Calculated properties

Formula, Space group, Method, Remark, Result
orthorhombic barium titanate (100)/calcium sulfide (100) heterojunction, -, r2SCAN+rVV10 with HSE06 band edges, -, VBO (BaTiO3 relative to CaS) -1.81 eV; CBO (BaTiO3 relative to CaS) -1.69 eV
"lanthanum oxyfluoride (100)/tungsten diselenide (0001) stack, fit 2", -, r2SCAN+rVV10, -, interfacial work of separation 0.363 J m-2; shortest film–substrate distance 3.25 Å; dipole-induced potential shift at the interface -0.302 eV
"cadmium diphosphide (100)/strontium orthovanadate (01-15) heterojunction, fit 2", -, r2SCAN+rVV10 with HSE06 band edges, -, VBO (CdP2 relative to Sr3V2O8) 3.24 eV; CBO (CdP2 relative to Sr3V2O8) 0.121 eV
potassium hexachloropalladate(IV) (111)/hexagonal molybdenum ditelluride (0001) stack, -, r2SCAN+rVV10, -, interfacial work of separation 0.290 J m-2; shortest film–substrate distance 3.71 Å; dipole-induced potential shift at the interface 0.978 eV
Ti6InSb, Amm2, r²SCAN, -, atomic volume 18.0 Å³ per atom
Cd2Sn2As3N, "C2, no. 5", r²SCAN, -, formation energy per atom -0.05 eV/atom
copper(111)/boron oxide (01−11) interface, -, r2SCAN+rVV10, -, film–substrate separation 2.36 Å
"iron diarsenide (010) with a VIr3(110) overlayer, fit 2", -, r2SCAN+rVV10 with HSE06 band edges, this method failed a lab check: a barrier's change between two metals on one substrate, n-type SBH 0.394 eV; p-type SBH 0.930 eV